Within r2SCAN+rVV10, a neutral O atom on N's site in clean GaN(11-20) surface (1.14 nm² cell) (remark: this method missed its lab check; may include the trapping of the dopant's carrier; the dopant has lost some of that site's bonds) is found to have a segregation energy from the fifth atomic layer to the second atomic layer (negative if favourable) of -0.80 eV.
subsurface oxygen occupying an interstitial position in Si-terminated PtSi(011) (axes b < a < c, the most weakly bound atom of an adsorbed layer of 10.1 O atoms/nm² (8 per cell), with the others left on the surface, most stable site up to 2.37 Å deep) was studied in rev-vdW-DF2 (remark: this method missed its lab check on pure metals; a host atom moved far off its site; metastable, as a structure with a displaced host atom lies over 1 eV lower; reference state: metastable, as a structure with a displaced host atom lies over 1 eV lower), where its energy relative to the O adatom equals -0.37 eV.
Within B3LYP-D4/C-PCM, the second transition state in the aqueous cleavage of the Ge-Si bond of Ge(OSiH3)3-SiH3 (a cluster model of SiGe under its native oxide) by F⁻ (3 further explicit waters, etchant at 1 mol/L, associative path; at this point: Ge-O forms, Ge-Si breaks and H transfer) is found to have an interatomic distance r(Ge-Si) for the bond to the departing group of 3.393 Å, an absolute value of the imaginary frequency of 130 cm-1, an incipient Ge–O bond length of 1.977 Å and a bond angle between the attacking and departing groups of 68 degrees.
Within RPBE ΔSCF on r2SCAN+rVV10 geometries, a C atom (bonded to O and Mo; one of 4 alike) of intact adsorbed Mo(CO)6 on O-covered Ir(111) (0.25 ML, fcc sites, 2×2) (coverage 0.98 per nm²) (remark: not checked against measurements; partly dissociated, with a bond stretched by over 18%; at best metastable, as a reacted form is lower; a bond of the surface opens) is found to have a chemical shift ΔE$_b$ of the C 1s photoelectron line after adding the work function of the surface without adsorbates, taking C attached to O and Mo in gas-phase Mo hexacarbonyl as zero of -1.67 eV.
An O atom (bonded to 2 In and 2 Zn; 2.75 Å from the defect) at an O vacancy holding two H (charge 0; as two H on metals; the missing O was bonded to 3 In and 1 Zn; nearest metals In at 2.1 Å, In at 2.3 Å, Zn at 2.3 Å, In at 2.4 Å and Zn at 2.9 Å) in amorphous InGaZnO$_4$ was studied in DFT (r2SCAN) (remark: not checked against measurements; a learned potential made the glass; includes a lasting rearrangement of the glass; with the core hole its sign may differ), where its initial-state O 1s core-level shift (CLS) from the mean O binding energy in the defect-free film equals -0.06 eV and its initial-state oxygen 1s core-electron binding energy minus that of the same atom without the defect equals 0.03 eV.
Within r2SCAN+rVV10, a C atom (in CH3S; bonded to 3 H and S; one of 2 alike) of reacted Me2S2 (split into 2 × CH3S (on Cu)) on clean Cu(111) surface (coverage 1.14 per nm²) (remark: other products may be lower) is found to have a carbon–hydrogen bond length of 1.09 Å, a carbon–sulfur bond length of 1.84 Å and a vertical distance above the highest heavy atom of the adsorbate-free surface of 3.0 Å.
Within r2SCAN+rVV10, SiO$_2$(101)-supported Ir_3 (α-cristobalite phase, 2.4 –OSiMe3 and 2.4 –OH per nm² of surface) (lowest flat-lying form) (remark: may include a change of the surface itself; an atom lies within the surface) is found to have a shortest intracluster Ir–Ir distance of 2.29 Å, a closest contact with a surface H atom of 1.81 Å, a Q$_{Bader}$ of the cluster of -0.02 e, a cluster net spin magnetic moment from Hirshfeld analysis of 2.8 μ_B and an E$_{adh}$ (vs. isolated cluster at its as-adsorbed geometry, positive if bound) of 3.11 eV.
The reaction Si3H8(g) → Si2H5* + SiH3* (dissociative adsorption) at the two atoms of one dimer (bare Si and bare Si) on otherwise hydrogen-terminated Si(001) 2x1 surface (2.36 nm² cell) was studied in HSE06-D3(BJ)//r2SCAN+rVV10 with a CCSD(T) cluster correction (remark: r2SCAN+rVV10 missed its lab check on barriers; a lower path may exist), where its energy barrier measured from the adsorbed state equals 0.78 eV, its apparent activation energy (TS relative to the separated reactants) equals 0.14 eV, its reverse barrier height E$_b$,rev equals 3.06 eV and its overall barrier height, largest energy difference between any state and a later, higher one equals 0.78 eV.
Within harmonic transition-state theory on r2SCAN+rVV10//rev-vdW-DF2, the reaction MoOF4* + SiH3* → MoOF3* + SiH3F* on Mo(110) (remark: the same calculation in rev-vdW-DF2 missed its lab check on barriers) is found to have a lg(k$_f$/s⁻¹) at 200 °C, site-normalised, unit coverages of 8.1, a lg(k$_f$/s⁻¹) at 300 °C, site-normalised, unit coverages of 8.9, a lg(k$_f$/s⁻¹) at 400 °C, site-normalised, unit coverages of 9.5 and a log10 k$_b$ (s⁻¹ per site, unit coverages) at 300 °C of 2.5.
Within scalar-relativistic r2SCAN, a free pair of neutral nickel and xenon atoms (lowest electronic state found, positive if the Xe end is positive) is found to have a μ(R = 0.3 Å) of -0.85 D, a μ(R = 0.35 Å) of 0.44 D, a μ(R = 0.4 Å) of -0.92 D, a μ(R = 0.45 Å) of -0.18 D, a μ(R = 0.5 Å) of -0.40 D and a μ(R = 0.6 Å) of -0.91 D.
hexagonal Zr$_5$Sn$_3$P (P6$_3$/mcm, no. 193) (r2SCAN structure) was studied in LAK, where its ballistic conductance per unit area across the (0001) plane equals 0.362 ×10¹⁵ S/m², its ballistic conductance per unit area across the (10-10) plane equals 0.244 ×10¹⁵ S/m², its ballistic conductance per unit area across the (11-20) plane equals 0.248 ×10¹⁵ S/m² and its ballistic conductance per unit area across the (10-11) plane equals 0.335 ×10¹⁵ S/m².
one Fe atom on a free-standing octahedral (1T) PtSe$_2$ monolayer missing one Se atom from its upper face (where it lands from below) was studied in r2SCAN+rVV10, where its QTAIM charge of Fe equals 0.94 e, its μ_Fe (Hirshfeld) equals 3.25 μ_B, its net spin magnetization equals 4 μ_B, its minimum Fe–Se distance equals 2.32 Å and its minimum Fe–Pt distance equals 2.46 Å.
the reaction Ru(CH3C(CH)CHC(CH2)CH3)(dmpd)* → Ru(dmpd)* + CH3C(CH)CHC(CH2)CH3* on Ru(10-15) (dmpd: 2,4-dimethylpentadienyl) was studied in harmonic transition-state theory on RPBE//rev-vdW-DF2 (remark: the barrier may be far too high, as the path may not begin at the reactant's lowest pose), where its log10 of the forward rate constant in s⁻¹ at 200 °C equals 5.1, its log10 of the forward rate constant in s⁻¹ at 300 °C equals 6.6, its log10 of the forward rate constant in s⁻¹ at 400 °C equals 7.7 and its log10 k$_b$ (s⁻¹ per site, unit coverages) at 300 °C equals 0.5.
Within CCSD(T)//ωB97X-D3(BJ), the gas-phase dissociative ionization e⁻ + NH3 → NH2⁺ + H + 2 e⁻ is found to have a thermochemical threshold at 0 K of 15.66 eV.
the gas-phase dissociation Et2S2 → CH3CH2SSCH2 + CH3 (parent molecule: diethyl disulfide) was studied in B2GP-PLYP-D3(BJ)//ωB97X-D3(BJ) (remark: not checked against measurements), where its bond dissociation energy at 0 K equals 3.48 eV.
Within DFT (LDA), monoclinic (P21/c) HfO2 with Mn on 3.12% of the cation sites and compensating vacancies on 1.56% of the O sites (stress-free, one quasi-random Hf31MnO63 cell) (remark: not checked against measurements) is found to have an ε$_∞$ (mean) of 4.99.
Pt2Te3 (R-3m) (r2SCAN structure) was studied in LAK (remark: without dispersion, so weakly bound layers or chains may lie too far apart), where its ⟨v$_F$⟩ equals 6.24 ×10⁵ m/s.
Within DFT (r2SCAN), ruthenium at the coincidence-lattice interface of copper (111) with the titanium-terminated (111) face of TiN (one solute atom per 0.66 nm², matched at 4:3 surface cells, rotated by 30°, TiN strained by -2.4% and -2.4%) (remark: not checked against measurements; an idealized interface, with no sites tried inside the TiN; the conductor would break within itself first) is found to have a ΔE$_{seg}$^s, bulk Cu substitutional site → TiN fracture surface (negative if segregation is favored) of -0.76 eV.
polar orthorhombic (Pca21) HfO2 ((001) film at +3% biaxial strain, single domain, axis 1 the long one and 3 along the polarization as counted from fluorite) was studied in DFT (LDA) (remark: not checked against measurements), where its stiffness tensor element c$_{44}$ equals 90 GPa, its stiffness tensor element c$_{55}$ equals 75 GPa and its stiffness tensor element c$_{66}$ equals 111 GPa.
Within DFT (r2SCAN), monoclinic ZrO$_2$ (P21/c) missing 3.12% of its O atoms, with the resulting vacancies uncompensated (stress-free, Zr32O62 cell) (remark: not checked against measurements) is found to have an energy above the polar orthorhombic phase (Pca2_1) of -42.7 meV per formula unit.
Within binary-encounter-Bethe (BEB) theory on Hartree-Fock orbitals with an ωB97M-V threshold, gaseous SiOI2 (name: diiodooxosilicon) (remark: not checked against measurements) is found to have an electron-impact TICS at 100 eV of 12.3 Å², an electron-impact TICS at 200 eV of 9.34 Å², an electron-impact TICS at 500 eV of 5.29 Å² and an electron-impact TICS at 1000 eV of 3.16 Å².
The reaction [C2H3O2]* + AlMe2(OiPr) → Me* + [C2H3O2]AlMe(OiPr)* (AlMe2(OiPr) = isopropoxodimethylaluminium) at a full inhibitor layer of acetic acid (bound by AcOH + OH* → C2H3O2* + H2O; 5.4 per nm²) on amorphous Al2O3 with 7.2 OH per nm² (1.11 nm² cell, gas at 10 Pa) was studied in transition-state theory on r2SCAN+rVV10 (remark: not checked against measurements; one patch of a glass that a learned potential made; the product can fall back, so it assumes a further step that takes 1 s; the reference layer relaxed to a lower form; the slab has a lower form; with estimated vibrations), where its log₁₀ of the net reaction rate per surface site (s⁻¹) at 150 °C, side reactions ignored equals -20.7, its log₁₀ of the net reaction rate per surface site (s⁻¹) at 250 °C, side reactions ignored equals -20.3 and its log₁₀ of the net reaction rate per surface site (s⁻¹) at 350 °C, side reactions ignored equals -20.0.
an O vacancy holding two H in amorphous In-Ga-Zn oxide (In:Ga:Zn = 2:3:1) (mean over sites) was studied in hybrid DFT (HSE06) (remark: a learned potential made the glass; not checked against measurements; in r2SCAN it would probably ionise first at some sites; a larger cell would probably lower r2SCAN's barrier at some sites), where its lowest single-step E$_a$ (2 M–H → H$_2$, q = 0) equals 1.43 eV.
Within transition-state theory on ωB97M-V//r2SCAN+rVV10, the reaction OH* + EtOH → OEt* + H2O (EtOH = ethanol) on a-TiO$_2$ with an OH site density of 4.1 sites/nm² (1.46 nm² cell, gas at 10 Pa) (remark: not checked against measurements; one patch of a glass that a learned potential made) is found to have a −k$_B$ d ln k$_{des}$/d(1/T) of the gaseous product at 250 °C of 0.62 eV and a log10(k$_{des}$/s⁻¹) of the gaseous product at 250 °C of 10.1.